α-cristobalite SiO2(101) with 4.9 single silanols per nm², band of the antisymmetric C-H stretch of CH3 bonded to Al (4 modes per cell) at the reacting site after the step Hf-O-H* + AlMe3 → Hf-O-AlMe2* + CH4 (earlier: HfCl4 binds at O-H and loses Cl as HCl, then H2O replaces the grafted group's Cl with OH, releasing HCl (three times)), 1.6 nm² cell / rev-vdW-DF2 (remark: such values missed their lab check in r2SCAN+rVV10; the product may have lower forms) / harmonic band position averaged over modes with intensities as weights: 2991 cm⁻¹
NH2/NH-terminated β-Si3N4(0001) (6.0 NH2 nm⁻², 6.0 NH nm⁻²), band of the rock of CH3 bonded to N (mixed with the antisymmetric N-C stretch of CH3 bonded to N; the lower in wavenumber of 2 such; 10 modes per cell) at the reacting site after the step N-H* + Hf(NMe2)4 → N-Hf(NMe2)3* + HNMe2, in-plane cell area of 1.5 nm² / DFT (PBEsol) (remark: such values missed their lab check in r2SCAN+rVV10; the product may have lower forms) / harmonic band position averaged over modes with intensities as weights: 1088 cm⁻¹
H-terminated Ge(100)-(2×1) (one H per dimer atom), band of the antisymmetric N-C stretch of CH3 bonded to N (one mode per cell) at the reacting site after the step Ge-H* + SiMe3(NMe2) → Ge-NMe2* + SiHMe3, in-plane cell area of 1.3 nm² / DFT (PBEsol) (remark: the product may have lower forms) / harmonic vibrational frequency: 1187 cm⁻¹
wurtzite BeO [P63mc], vacancy of O next to interstitial H, charge -3, C1 symmetry, local vibrational mode: the 2nd highest of 3, mainly a stretch of Be-H / DFT (r2SCAN) (remark: less sure, as it changed much in a smaller cell) / harmonic frequency: 1724 cm⁻¹ / harmonic frequency with the defect's H replaced by D: 1253 cm⁻¹
O/Ir(111) at θ = 1/4 ML, fcc hollow sites, (2×2), band of the bend of CH bonded to two C and Ru (mixed with the C-C stretch of CH bonded to two C and Ru; the highest in wavenumber of 7 such; 3 modes per cell) at the reacting site after the step RuCp2 → C10H9Ru* + H* (RuCp2 dissociates at a C-H bond of a ring), in-plane cell area of 1.0 nm² / r²SCAN+rVV10 (remark: such values missed their lab check in r2SCAN+rVV10; the product may have lower forms) / harmonic band position averaged over modes with intensities as weights: 1427 cm⁻¹ / harmonic band position after H → D exchange: 1307 cm⁻¹
a-InGaZnO4 (6.9 OH/nm²), band of the O-H stretch of OH bonded to Ga (one mode per cell) at the reacting site before the step O-H* + O-ZnEt* → (O)2Zn* + C2H6 (earlier: ZnEt2 binds at O-H and loses Et as C2H6), in-plane cell area of 1.2 nm² / DFT (PBEsol) (remark: such values missed their lab check in r2SCAN+rVV10; one small patch, and a learned potential made the glass) / harmonic vibrational frequency: 3716 cm⁻¹
adsorbate-free Au(111), band of the antisymmetric Si-C stretch of CH3 bonded to Si (mixed with the rock of CH3 bonded to Si; one mode per cell) at the reacting site after the step SiMe3(NMe2) → SiMe3* + NMe2*, in-plane cell area of 1.2 nm² / r²SCAN+rVV10 (remark: such values missed their lab check in r2SCAN+rVV10; the real surface's full reconstruction is left out; the product may have lower forms) / harmonic vibrational frequency: 675 cm⁻¹ / harmonic band position after H → D exchange: 532 cm⁻¹
Ru(0001) covered by a quarter monolayer of hcp-hollow O in a (2×2) structure, band of the symmetric N-C stretch of CH3 bonded to N (4 modes per cell) at the reacting site after the step Ti(NMe2)4 → Ti(NMe2)3* + NMe2*, in-plane cell area of 1.0 nm² / r²SCAN+rVV10 (remark: such values missed their lab check in r2SCAN+rVV10; the product may have lower forms) / harmonic band position averaged over modes with intensities as weights: 965 cm⁻¹ / harmonic band position after H → D exchange: 836 cm⁻¹
(-111)-oriented monoclinic ZrO2 with a bare surface, band of the Mo-O stretch of O bonded to Mo and Zr (the higher in wavenumber of 2 such; one mode per cell) at the reacting site after the step MoO2Cl2 → MoO2Cl* + Cl*, in-plane cell area of 1.3 nm² / DFT (PBEsol) (remark: such values missed their lab check in r2SCAN+rVV10; the product may have lower forms) / harmonic vibrational frequency: 910 cm⁻¹
gallium arsenide, silicon–tellurium defect pair (SiAs–TeAs), charge 0, Cs symmetry, local vibrational mode: the 3rd highest of 3, mainly a stretch of Ga-Si / HSE06 at r²SCAN's lattice / harmonic wavenumber for a supercell of 64 lattice sites with single-k-point sampling: 383 cm⁻¹
HfO2(-111) (monoclinic, hydroxylated, terminal OH 2.3/nm², bridging OH 2.3/nm²), band of the Mo-Cl stretch of Cl bonded to Mo (mixed with the Hf-O stretch of O bonded to Hf and Mo; one mode per cell) at the reacting site before the step O-MoO2Cl* + H2O → O-MoO2(OH)* + HCl (earlier: MoO2Cl2 binds at O-H and loses Cl as HCl), in-plane cell area of 1.3 nm² / rev-vdW-DF2 (remark: such values missed their lab check in r2SCAN+rVV10) / harmonic vibrational frequency: 394 cm⁻¹
otherwise hydrogen-terminated Si(110) surface, band of the Si-H stretch of SiH bonded to three Si (4 modes per cell) beside the reacting site before the step GaCl3(g) → GaCl2* + Cl* (at two bonded surface atoms (bare Si and bare Si)), in-plane cell area of 1.3 nm² / r²SCAN+rVV10 / harmonic band position averaged over modes with intensities as weights: 2143 cm⁻¹ / anharmonic wavenumber estimated from a Morse potential: 2063 cm⁻¹ / harmonic band position after H → D exchange: 1541 cm⁻¹
hexagonal La2O3 [P-3m1], Y on La's site next to interstitial O, charge 0, at a 6-fold site of O, C1 symmetry, local vibrational mode: the only one, mainly a stretch of O-O / HSE06 at r²SCAN's lattice (remark: its lab check passed, but had no case like this) / harmonic frequency: 1017 cm⁻¹
ordered Hf0.5Zr0.5O2 [Pc], tungsten–oxygen defect pair (W_Hf–O_i), polar orthorhombic phase, Hf and Zr in alternate (001) planes, charge 0, at a 3-fold site of O, C1 symmetry, local vibrational mode: the 2nd highest of 2, mostly of atoms other than the defect's O / RPBE at r²SCAN's lattice (remark: its lab check passed, but had no case like this; may lie within the host's longitudinal optical band) / harmonic frequency: 804 cm⁻¹
indium phosphide, nitrogen–hydrogen defect pair (N_P–H_i), charge 0, C3v symmetry, local vibrational mode: the highest of 4, mainly a stretch of N-H / PBEsol at r²SCAN's lattice / harmonic wavenumber for a supercell of 64 lattice sites with single-k-point sampling: 3000 cm⁻¹
magnesium oxide, boron–gallium defect pair (BMg–GaMg), charge 0, Cs symmetry, local vibrational mode: the 3rd highest of 3, mainly a stretch of Ga-B / DFT (r2SCAN) (remark: its lab check passed, but had no case like this; may lie within the host's longitudinal optical band) / harmonic frequency: 717 cm⁻¹ / harmonic local-mode frequency with boron-10 substituted for the defect's boron-11 atom: 724 cm⁻¹
hydroxylated w-ZnO(0001) with a bridging OH density of 5.6 nm⁻², band of the Mo-O stretch of OH bonded to Mo and Zn (mixed with the skeletal bend at Zn bonded to four O; one mode per cell) at the reacting site after the step O-H* + MoO2Cl2 → O-MoO2Cl* + HCl, in-plane cell area of 1.1 nm² / DFT (PBEsol) (remark: such values missed their lab check in r2SCAN+rVV10; the slab has an unscreened polarization field; the product may have lower forms) / harmonic vibrational frequency: 471 cm⁻¹
molybdenite (molybdenum disulphide) [P63/mmc], nitrogen–tantalum defect pair (NS–TaMo), 2H polytype, at the measured lattice, charge -1, Cs symmetry, local vibrational mode: the 3rd highest of 3 / DFT (r2SCAN) / harmonic frequency: 533 cm⁻¹ / harmonic LVM frequency (defect nitrogen as ¹⁵N instead of ¹⁴N): 516 cm⁻¹
hydroxylated α-Al2O3(1-102) surface with 4.1 terminal and 4.1 bridging OH groups per nm², band of the O-H stretch of OH bonded to three Al (one mode per cell) at the reacting site after the step O-H* + HfCl4 → O-HfCl3* + HCl, in-plane cell area of 1.2 nm² / r²SCAN+rVV10 (remark: such values missed their lab check in r2SCAN+rVV10; the product may have lower forms) / harmonic vibrational frequency: 3761 cm⁻¹ / anharmonic wavenumber estimated from a Morse potential: 3574 cm⁻¹ / harmonic band position after H → D exchange: 2737 cm⁻¹
bixbyite indium(III) oxide, nitrogen–silicon defect pair (NO–SiIn), charge +4, C1 symmetry, local vibrational mode: the 2nd highest of 6 found about its light atoms, mainly a stretch of O-Si / DFT (r2SCAN) (remark: its lab check passed, but had no case like this; the defect has a further local mode, which wasn't calculated) / harmonic frequency: 979 cm⁻¹ / harmonic LVM frequency ω with ³⁰Si instead of ²⁸Si as the defect Si atom: 965 cm⁻¹ / harmonic wavenumber after ¹⁶O → ¹⁸O isotopic substitution of one oxygen atom 1.61 Å from the defect's silicon: 955 cm⁻¹
adsorbate-free Mo(110), band of the symmetric stretch of H bonded to Mo and Si (mixed with the antisymmetric stretch of H bonded to Mo and Si; 2 modes per cell) at the reacting site after the step SiH3(NiPr2) → SiH3* + NiPr2*, in-plane cell area of 1.1 nm² / DFT (PBEsol) (remark: such values missed their lab check in r2SCAN+rVV10; the product may have lower forms) / harmonic band position averaged over modes with intensities as weights: 1548 cm⁻¹
cadmium telluride, chlorine–hydrogen defect pair (Cl_Te–H_i), charge 0, Cs symmetry, local vibrational mode: the 4th highest of 4 / DFT (r2SCAN) / harmonic frequency: 197 cm⁻¹ / harmonic mode frequency, ³⁵Cl/³⁷Cl isotopic substitution at the defect's Cl: 192 cm⁻¹
β-gallium(III) oxide, carbon–silicon defect pair (CO–SiGa), charge 0, at a 3-fold site of O and a 4-fold site of Ga, C1 symmetry, local vibrational mode: the 4th highest of 4 / DFT (r2SCAN) (remark: its lab check passed, but had no case like this; may lie within the host's longitudinal optical band) / harmonic frequency: 837 cm⁻¹ / harmonic LVM frequency ω with ³⁰Si instead of ²⁸Si as the defect Si atom: 831 cm⁻¹ / harmonic wavenumber ν̃ with the defect's carbon-12 atom replaced by carbon-13: 837 cm⁻¹
4H-SiC [P63mc], Mg on Si's site next to vanadium (V, which isn't a vacancy) on Si's site, 4H polytype, charge +1, Cs symmetry, local vibrational mode: the highest of 4, mostly of atoms other than the defect's Mg, in a phonon gap / RPBE at r²SCAN's lattice (remark: its lab check passed, but had no case like this) / harmonic frequency: 660 cm⁻¹
gallium nitride, beryllium–phosphorus defect pair (BeGa–PN), charge +1, C1 symmetry, local vibrational mode: the 3rd highest of 8, mainly a stretch of P-Be, in a phonon gap / DFT (r2SCAN) (remark: its lab check passed, but had no case like this) / harmonic frequency: 515 cm⁻¹